crystal; system; method; remark; Hf-177 isotropic HFCC [MHz]; b(¹⁷⁷Hf) in A∥ = a + 2b [MHz]
monoclinic hafnium oxide; complex of a substitutional N impurity at the O site and a substitutional N impurity at the O site, charge +1, spin 1/2, on the O site with 3 Hf at a mean 2.08 Å and the O site with 3 Hf at a mean 2.08 Å, about C1 symmetry, nucleus: Hf with 6 O at 2.06 to 2.27 Å and 1 N at 2.20 Å, 3.01 Å from the atom with the most spin; DD-PBE0 on HSE06 geometries; the isotropic part lacks core polarization; 89.3; 5.77